Within vdW-DF-C09, 21R-silicon carbide (R3m, rhombohedral) (-1.6% isotropic strain within the (0001) plane) is found to have an effective mass of electrons of 0.51 mₑ. Experiment gives unstrained SiC (α, wurtzite, P63mc) an electron mass of 0.6 m_e.
Within PBE, N1 O2 Y1 Zr1 (Pmma, orthorhombic) is found to have an effective mass of electrons of 0.43 mₑ.
Within r2SCAN, Ag1 O3 Te1 Tl1 (Iba2, orthorhombic) ([100], [010] shear strain component = +2.25%) is found to have an effective mass of electrons of 0.57 mₑ.
W2Mo2S3Se5 (P3m1) (+0.75% biaxial strain in the (0001) plane) was studied in GFN1-xTB (tight binding), where its effective mass of electrons equals 0.91 mₑ.